Simulation summary

GGA-PBE predicts that the (111) surface of Ti (space group Fm-3m) (4.7 Å film) has an electronic density of states near the Fermi level (within about 0.2 eV) of 2.107 states/eV per atom.

GGA-PBE predicts that the (010) facet of Pt2Mo-type Ni$_{2}$V (space group Immm) (film thickness 7.1 Å) has an electronic density of states near the Fermi level (within about 0.2 eV) of 1.341 states/eV per atom.